{"compound": "C2H6 adsorbed on bare Rh(111)", "system": "coverage 1.01 per nm², intact", "method": "vdW-DF2", "remark": "the same calculation in r2SCAN+rVV10 missed its lab check", "adsorbate binding energy E_b (more negative = stronger binding) [eV]": -0.24}
{"compound": "a-InZnO (In:Zn = 1:1)", "system": "O atom (bonded to 4 Zn; 3.03 Å from the defect) at an O vacancy (charge +2; the missing O was bonded to 2 In and 2 Zn; nearest metals Zn at 2.1 Å, In at 2.3 Å, In at 2.5 Å, Zn at 3.0 Å and Zn at 3.1 Å)", "method": "r²SCAN", "remark": "not checked against measurements; a learned potential made the glass; without the cell's charged background, about 0.2 eV higher per unit of positive charge; with the core hole its sign may differ", "initial-state O 1s binding energy relative to the average for oxygen in the defect-free film [eV]": 0.33, "initial-state O 1s core-level binding energy shift relative to the same atom in the defect-free structure [eV]": -0.06}
{"compound": "a-Si3N4 with 4.3 NH2/nm² and 4.3 NH/nm²", "system": "reaction N-H* + AlCl3 → N-AlCl2* + HCl, in-plane cell area 1.16 nm², pressure of the gas 10 Pa", "method": "transition-state theory on optB88-vdW//r²SCAN+rVV10", "remark": "r2SCAN+rVV10 missed its lab check on sticking probabilities; its edge-sharing tetrahedra may be unusually reactive; one patch of a glass that a learned potential made; the adsorbed by-product has given its proton to another atom; the slab has a lower form", "base-10 logarithm of the per-site net rate in s⁻¹ at 150 °C, assuming no competing reactions": -1.2, "base-10 logarithm of the per-site net rate in s⁻¹ at 250 °C, assuming no competing reactions": 1.8, "base-10 logarithm of the per-site net rate in s⁻¹ at 350 °C, assuming no competing reactions": 3.6, "base-10 logarithm of the per-site net rate in s⁻¹ at 450 °C, assuming no competing reactions": 4.2}
{"compound": "a-HfO2 (6.7 OH/nm²)", "system": "reaction Hf(NEtMe)4 → HfC12H32N4(H)* (in which the surface's O-H bond parts, with what it took from the surface in brackets; Hf(NEtMe)4 = tetrakis(ethylmethylamido)hafnium) at a full inhibitor layer of acetylacetone (enol) (bound by Hacac + OH* → C5H7O2* + H2O; 3.3 per nm²), less one molecule per cell,, in-plane cell area 1.19 nm², pressure of the gas 10 Pa", "method": "transition-state theory on ωB97M-V//r²SCAN+rVV10", "remark": "not checked against measurements; a product has no bond to the surface, and might desorb; crowded by its periodic images; one patch of a glass that a learned potential made; the product can fall back, so it assumes a further step that takes 1 s; with estimated vibrations", "base-10 logarithm of the per-site net rate in s⁻¹ at 150 °C, assuming no competing reactions": -20.4, "base-10 logarithm of the per-site net rate in s⁻¹ at 250 °C, assuming no competing reactions": -20.4, "base-10 logarithm of the per-site net rate in s⁻¹ at 350 °C, assuming no competing reactions": -20.4}
{"compound": "decomposition of adsorbed SiH2N(C(CH3)(NCH3))(CH3) to adsorbed SiHN(C(CH3)(NCH3))(CH3) and an adsorbed hydrogen atom on the silicon-terminated (111) surface of CoSi2", "method": "rev-vdW-DF2", "d_TS(Si-H), breaking bond [Å]": 1.87, "abs(ν_imag) at the TS, rigid slab [cm⁻¹]": 35, "net Bader charge on the adsorbate in the activated complex [e]": -0.42, "ZPE correction to E_a,fwd [eV]": -0.03}
{"compound": "Si(111):H with a single H on every topmost Si atom", "system": "N atom (in F2N; bonded to 2 F, and to Si of the surface) of reacted NF3 (split into F2N (on Si) and F (on Si)), adsorbate coverage of 0.87 per nm²", "method": "r²SCAN on r²SCAN+rVV10 geometries", "remark": "other products may be lower; less sure, as electrons probably drifted into a level that the hole pulls down", "Bader charge on N in the core-hole state, including the charge of the hole [e]": -0.10, "screening electrons gained by the adsorbate with the core hole (Bader count, which overstates charge transfer)": 0.40}
{"compound": "CH3I on Si/Ti-terminated Ti5Si3(0001)", "method": "RPBE//rev-vdW-DF2", "remark": "the same calculation in rev-vdW-DF2 missed its lab check; its magnetic state may differ from rev-vdW-DF2's; the program warned about an electronic state; some starts fell apart, so it may be short-lived", "adsorption energy ΔE_ads (exothermic negative) [eV]": -0.50, "E_form (ref. CH4(g), HI(g), H2(g)) [eV]": 0.23}
{"compound": "sapphire (Al2O3)", "system": "Ge_{Al}, charge -1, atom: Al with 6 O at 1.90 to 1.93 Å, 2.8 Å from the defect", "method": "r²SCAN ΔSCF", "remark": "such values missed their lab check, which had only other elements", "Al 2p core-electron binding energy shift (ΔCEBE) relative to the pristine lattice [eV]": -0.59, "initial-state Al 2p binding-energy shift with respect to the pristine crystal [eV]": -0.55, "screening contribution to the Al 2p binding-energy shift with respect to the pristine crystal [eV]": -0.04}